First-principles data

crystal, system, method, remark, result
reaction SiI* → I* + Si* on Si/Ti-terminated C54-TiSi2(131) (axes a < b < c), -, harmonic transition-state theory on optB88-vdW//rev-vdW-DF2, the same calculation in rev-vdW-DF2 missed its lab check on barriers; no saddle was found on the path, "log10 of the rate constant of the forward reaction in s⁻¹ at 200 °C 12.9; log10 of the rate constant of the forward reaction in s⁻¹ at 300 °C 13.0; log10 of the rate constant of the forward reaction in s⁻¹ at 400 °C 13.1; log10 of the reverse rate constant in s⁻¹ at 300 °C, per site at unit coverages 8.1"
step Rh(acac)(CO)2* → Rh(CH3C(O)CHC(CH2)O)(CO)2* + H* on the (211) surface of rhodium precovered with 5.6 Al atoms per square nanometre, "1.78 nm² cell, acac: acetylacetonate", harmonic transition-state theory on r2SCAN+rVV10//rev-vdW-DF2, "the same calculation in rev-vdW-DF2 missed its lab check on clean surfaces' barriers; it may split as it lands; the slab's lower magnetic state isn't used; may be too fast, as any rise to the separated fragments isn't counted", log10 of the rate constant of the forward reaction in s⁻¹ at 200 °C 1.1; log10 of the rate constant of the forward reaction in s⁻¹ at 300 °C 3.1; log10 of the rate constant of the forward reaction in s⁻¹ at 400 °C 4.5
the reaction RuCl(CO)* → RuCl* + CO* on Al/Ru-terminated RuAl(110), -, harmonic transition-state theory on r2SCAN+rVV10//rev-vdW-DF2, "the same calculation in rev-vdW-DF2 missed its lab check on barriers; the barrier may be too low, as DFT didn't follow the whole path; an earlier saddle may be higher; the slab's lower magnetic state isn't used", "log10 of the rate constant of the forward reaction in s⁻¹ at 200 °C 8.9; log10 of the rate constant of the forward reaction in s⁻¹ at 300 °C 9.7; log10 of the rate constant of the forward reaction in s⁻¹ at 400 °C 10.2; log10 of the reverse rate constant in s⁻¹ at 300 °C, per site at unit coverages 6.9"
reaction SiH3CH3* → CH3* + SiH3* on Co/Si-terminated CoSi(100) precovered with 6.8 CH3 per nm², slab cell with a surface area of 1.17 nm², harmonic transition-state theory on RPBE//rev-vdW-DF2, "the layer rearranges into a higher form than its reference, and a lower one may exist; the reactant is unbound in this method, so this means little", log10 of the rate constant of the forward reaction in s⁻¹ at 200 °C -5.2; log10 of the rate constant of the forward reaction in s⁻¹ at 300 °C -2.1; log10 of the rate constant of the forward reaction in s⁻¹ at 400 °C 0.1
reaction MoCp(CO)2(NO)* → Mo(cyclo[CCHCHCHCH])(CO)2(NO)* + H* on Mo(321) precovered with 10.8 H per nm², slab cell with a surface area of 1.67 nm², harmonic transition-state theory on rev-vdW-DF2, "this method missed its lab check on clean surfaces' barriers; an adsorbed state may be short-lived; may be too fast, as any rise to the separated fragments isn't counted", log10 of the rate constant of the forward reaction in s⁻¹ at 200 °C -1.7; log10 of the rate constant of the forward reaction in s⁻¹ at 300 °C 0.7; log10 of the rate constant of the forward reaction in s⁻¹ at 400 °C 2.5
the reaction Al(iPr-amd)(C2H5)* → Al(iPr-amd)* + C2H5* on Al-terminated Ni2Al3(10-11), "iPr-amd: N,N'-diisopropylacetamidinate", harmonic transition-state theory on r2SCAN+rVV10//rev-vdW-DF2, "the same calculation in rev-vdW-DF2 missed its lab check on barriers; the barrier may be far too high, as the top wasn't joined to the reactant; no saddle, as the path falls straight to the products", "log10 of the rate constant of the forward reaction in s⁻¹ at 200 °C 4.3; log10 of the rate constant of the forward reaction in s⁻¹ at 300 °C 6.3; log10 of the rate constant of the forward reaction in s⁻¹ at 400 °C 7.7; log10 of the reverse rate constant in s⁻¹ at 300 °C, per site at unit coverages 8.2"
the reaction SiF2* → SiF* + F* on Ir(100), -, harmonic transition-state theory on rev-vdW-DF2, this method missed its lab check on barriers, "log10 of the rate constant of the forward reaction in s⁻¹ at 200 °C 2.9; log10 of the rate constant of the forward reaction in s⁻¹ at 300 °C 4.6; log10 of the rate constant of the forward reaction in s⁻¹ at 400 °C 5.7; log10 of the reverse rate constant in s⁻¹ at 300 °C, per site at unit coverages 7.5; log10 of the reactive sticking coefficient at 300 °C 0.0"
adsorbed NH3 + adsorbed Cl → adsorbed NH2 + adsorbed HCl on Al-terminated NiAl(100), -, harmonic transition-state theory on optB88-vdW//rev-vdW-DF2, the same calculation in rev-vdW-DF2 missed its lab check on barriers; a lower minimum lies just before the saddle; a reactant or product has no intact minimum, "log10(k_f/s⁻¹) at 200 °C, per site at unit coverages -5.3; log10(k_f/s⁻¹) at 300 °C, per site at unit coverages -2.3; log10(k_f/s⁻¹) at 400 °C, per site at unit coverages -0.1"
reaction Cu(hfac)2* + H* → Cu(hfac)* + Hhfac* on Al-terminated θ-CuAl2(001) precovered with 10.9 H per nm², "1.83 nm² cell, Hhfac: hexafluoroacetylacetone (enol), hfac: hexafluoroacetylacetonate", harmonic transition-state theory on optB88-vdW//rev-vdW-DF2, "the same calculation in rev-vdW-DF2 missed its lab check on clean surfaces' barriers; the surface itself rearranges; the layer rearranges into a higher form than its reference, and a lower one may exist; it may split as it lands; only an estimate, as no saddle converged; may be too fast, as any rise to the separated fragments isn't counted", "log10(k_f/s⁻¹) at 200 °C, per site at unit coverages 1.4; log10(k_f/s⁻¹) at 300 °C, per site at unit coverages 3.4; log10(k_f/s⁻¹) at 400 °C, per site at unit coverages 4.8"
reaction TiCl4* → TiCl3* + Cl* on Al-terminated γ-TiAl(110) precovered with 8.8 Cl per nm², slab cell with a surface area of 1.37 nm², harmonic transition-state theory on optB88-vdW//rev-vdW-DF2, "the same calculation in rev-vdW-DF2 missed its lab check on clean surfaces' barriers; the surface itself rearranges; the layer has a lower arrangement that the search missed; the layer rearranges into a higher form than its reference, and a lower one may exist; the search may have missed a lower arrangement of the layer; may include a further rebuilding of the surface; the layer is metastable; only an estimate, as no saddle converged; may be too fast, as any rise to the separated fragments isn't counted", log10 of the rate constant of the forward reaction in s⁻¹ at 200 °C -19.9; log10 of the rate constant of the forward reaction in s⁻¹ at 300 °C -14.5; log10 of the rate constant of the forward reaction in s⁻¹ at 400 °C -10.7
isomerization of cyclic CCCCHCH(ads) to CCHCHCC(ads) over Si/Ti-terminated Ti5Si3 (0001), -, harmonic transition-state theory on rev-vdW-DF2, this method missed its lab check on barriers; the program warned about an electronic state, log10 of the rate constant of the forward reaction in s⁻¹ at 200 °C -0.8; log10 of the rate constant of the forward reaction in s⁻¹ at 300 °C 1.7; log10 of the rate constant of the forward reaction in s⁻¹ at 400 °C 3.4; log10(k_rev/s⁻¹) at 300 °C 8.3
"breakup of surface-bound SiCl2CH3 into an adsorbed SiClCH3 fragment and one chlorine adatom on the scandium/silicon-terminated (010) face of ScSi (c the shortest axis, b the longest)", -, harmonic transition-state theory on optB88-vdW//rev-vdW-DF2, the same calculation in rev-vdW-DF2 missed its lab check on barriers; no saddle was found on the path; a reactant or product has no intact minimum; further bonds break past the saddle, log10 of the rate constant of the forward reaction in s⁻¹ at 200 °C 12.9; log10 of the rate constant of the forward reaction in s⁻¹ at 300 °C 13.0; log10 of the rate constant of the forward reaction in s⁻¹ at 400 °C 13.1
SiCl2N(C(CH3)(NCH(CH3)2))(CH(CH3)2)* → SiClN(C(CH3)(NCH(CH3)2))(CH(CH3)2)* + Cl* on Ni/Si-terminated NiSi(010) (axes b < a < c), -, harmonic transition-state theory on RPBE//rev-vdW-DF2, "may include a sideways shift of the top layer, which this method favours", "log10 of the rate constant of the forward reaction in s⁻¹ at 200 °C 10.5; log10 of the rate constant of the forward reaction in s⁻¹ at 300 °C 10.9; log10 of the rate constant of the forward reaction in s⁻¹ at 400 °C 11.1; log10 of the reverse rate constant in s⁻¹ at 300 °C, per site at unit coverages 4.4"
reaction cyclo[CCCCHCHCH]* → CCHCHCHCC* on Si-terminated tetragonal WSi2(112) precovered with 14.5 Si per nm², slab cell with a surface area of 1.24 nm², harmonic transition-state theory on r2SCAN+rVV10//rev-vdW-DF2, the same calculation in rev-vdW-DF2 missed its lab check on clean surfaces' barriers; the surface itself rearranges; the layer rearranges into a lower form than its reference; the search may have missed a lower arrangement of the layer, log10 of the rate constant of the forward reaction in s⁻¹ at 200 °C -12.3; log10 of the rate constant of the forward reaction in s⁻¹ at 300 °C -7.9; log10 of the rate constant of the forward reaction in s⁻¹ at 400 °C -4.7
the reaction ZrCpCl* → Zr(Cp)* + Cl* on Si-terminated ZrSi2(021) (axes c < a < b), -, harmonic transition-state theory on RPBE//rev-vdW-DF2, -, "log10 of the rate constant of the forward reaction in s⁻¹ at 200 °C 8.0; log10 of the rate constant of the forward reaction in s⁻¹ at 300 °C 8.9; log10 of the rate constant of the forward reaction in s⁻¹ at 400 °C 9.5; log10 of the reverse rate constant in s⁻¹ at 300 °C, per site at unit coverages 6.5"
surface decomposition of MoOI3* to MoI3* + O* on the Si termination of Mo5Si3(110), -, harmonic transition-state theory on r2SCAN+rVV10//rev-vdW-DF2, the same calculation in rev-vdW-DF2 missed its lab check on barriers, "log10 of the rate constant of the forward reaction in s⁻¹ at 200 °C 10.9; log10 of the rate constant of the forward reaction in s⁻¹ at 300 °C 11.3; log10 of the rate constant of the forward reaction in s⁻¹ at 400 °C 11.5; log10 of the reverse rate constant in s⁻¹ at 300 °C, per site at unit coverages -1.2"
*CH3C(CH2)N decomposition to *CH3CN + *CH2 over the Si-terminated (111) facet of CoSi2 already covered by 2.7 Co adatoms per nm², slab cell with a surface area of 1.12 nm², harmonic transition-state theory on RPBE//rev-vdW-DF2, -, "log10 of the rate constant of the forward reaction in s⁻¹ at 200 °C 1.4; log10 of the rate constant of the forward reaction in s⁻¹ at 300 °C 3.5; log10 of the rate constant of the forward reaction in s⁻¹ at 400 °C 5.0; log10 of the reverse rate constant in s⁻¹ at 300 °C, per site at unit coverages 7.0"
the reaction Zr(cyclo[C(CH3)CHCCHCH])(MeCp)* → Zr(MeCp)* + cyclo[C(CH3)CHCCHCH]* on Al-terminated D023-ZrAl3(110), -, harmonic transition-state theory on r2SCAN+rVV10//rev-vdW-DF2, "the same calculation in rev-vdW-DF2 missed its lab check on barriers; an adsorbate's ring lies on the surface, and has nearly left its metal; the saddle has no imaginary mode on a rigid slab; the barrier may be too low, as DFT didn't follow the whole path; DFT didn't follow the whole path", log10 of the rate constant of the forward reaction in s⁻¹ at 200 °C -0.3; log10 of the rate constant of the forward reaction in s⁻¹ at 300 °C 2.1; log10 of the rate constant of the forward reaction in s⁻¹ at 400 °C 3.8
HfF4* dissociation to HfF3* + F* over Si-terminated HfSi(210) (lattice constants b < c < a), -, harmonic transition-state theory on RPBE//rev-vdW-DF2, -, "log10 of the rate constant of the forward reaction in s⁻¹ at 200 °C 8.5; log10 of the rate constant of the forward reaction in s⁻¹ at 300 °C 9.3; log10 of the rate constant of the forward reaction in s⁻¹ at 400 °C 10.0; log10 of the reverse rate constant in s⁻¹ at 300 °C, per site at unit coverages 9.8; log10 of the reactive sticking coefficient at 300 °C -0.1"
the reaction Cu(hfac)(vtms)* → Cu(CF3C(O)CC(CF3)O)(vtms)* + H* on Cu(111), "hfac: hexafluoroacetylacetonate, vtms: vinyltrimethylsilane, SiC5H12", harmonic transition-state theory on RPBE//rev-vdW-DF2, "the reactant is unbound in this method, so this means little", log10 of the rate constant of the forward reaction in s⁻¹ at 200 °C -15.5; log10 of the rate constant of the forward reaction in s⁻¹ at 300 °C -10.6; log10 of the rate constant of the forward reaction in s⁻¹ at 400 °C -7.2
the reaction Ni(CH2CHCH2)(Cp)* → Ni(CH2CHCH2)* + (Cp)* on Si-terminated NiSi2(111) precovered with 5.2 I per nm², 1.15 nm² cell, harmonic transition-state theory on rev-vdW-DF2, "this method missed its lab check on clean surfaces' barriers; DFT didn't follow the whole path; may be too fast, as any rise to the separated fragments isn't counted", log10 of the rate constant of the forward reaction in s⁻¹ at 200 °C 2.6; log10 of the rate constant of the forward reaction in s⁻¹ at 300 °C 4.4; log10 of the rate constant of the forward reaction in s⁻¹ at 400 °C 5.7
transformation of surface-bound Hf(NH2)Br4 into surface-bound Hf(HBr)(NH)Br3 on the hafnium/nitrogen-terminated (100) face of HfN, -, harmonic transition-state theory on rev-vdW-DF2, this method missed its lab check on barriers, log10 of the rate constant of the forward reaction in s⁻¹ at 200 °C -3.2; log10 of the rate constant of the forward reaction in s⁻¹ at 300 °C -0.1; log10 of the rate constant of the forward reaction in s⁻¹ at 400 °C 2.0; log10(k_rev/s⁻¹) at 300 °C 12.4
reaction Ti(N(CH3)2)CpN* → Ti(N(CH3)2)(Cp)* + N* on N/Ti-terminated TiN(100), -, harmonic transition-state theory on optB88-vdW//rev-vdW-DF2, the same calculation in rev-vdW-DF2 missed its lab check on barriers, "log10 of the rate constant of the forward reaction in s⁻¹ at 200 °C -16.4; log10 of the rate constant of the forward reaction in s⁻¹ at 300 °C -11.2; log10 of the rate constant of the forward reaction in s⁻¹ at 400 °C -7.5; log10 of the reverse rate constant in s⁻¹ at 300 °C, per site at unit coverages 11.0"
reaction Ru(chd)(CO)* → Ru(chd)* + CO* on Ru(10-15), "chd: 1,3-cyclohexadiene", harmonic transition-state theory on r2SCAN+rVV10//rev-vdW-DF2, "the same calculation in rev-vdW-DF2 missed its lab check on barriers; an adsorbate's ring lies on the surface, and has nearly left its metal", log10 of the rate constant of the forward reaction in s⁻¹ at 200 °C 11.3; log10 of the rate constant of the forward reaction in s⁻¹ at 300 °C 11.8; log10 of the rate constant of the forward reaction in s⁻¹ at 400 °C 12.1